First-principles data

r2SCAN gives Ga₁₀PtLa₃ in No. 47 a mean atoms-in-molecules (AIM) basin volume for La of 23.6 Å^3, a mean atoms-in-molecules (AIM) basin volume for Pt of 23.2 Å^3 and a mean atoms-in-molecules (AIM) basin volume for Ga of 20.0 Å^3.

r2SCAN+rVV10 predicts that Zn₂AgTe₃ in No. 9 has a mean atoms-in-molecules (AIM) basin volume for Ag of 24.2 Å^3, a mean atoms-in-molecules (AIM) basin volume for Zn of 16.9 Å^3 and a mean atoms-in-molecules (AIM) basin volume for Te of 38.2 Å^3.

r2SCAN predicts that CsBe2(BO3)F2 in R32 has a mean atoms-in-molecules (AIM) basin volume for Cs of 35.9 Å^3, a mean atoms-in-molecules (AIM) basin volume for Be of 1.4 Å^3, a mean atoms-in-molecules (AIM) basin volume for B of 1.7 Å^3, a mean atoms-in-molecules (AIM) basin volume for O of 15.5 Å^3 and a mean atoms-in-molecules (AIM) basin volume for F of 16.7 Å^3.

r2SCAN gives YbFe4Al8 in I4/mmm a mean atoms-in-molecules (AIM) basin volume for Yb of 15.1 Å^3, a mean atoms-in-molecules (AIM) basin volume for Fe of 20.2 Å^3 and a mean atoms-in-molecules (AIM) basin volume for Al of 11.7 Å^3.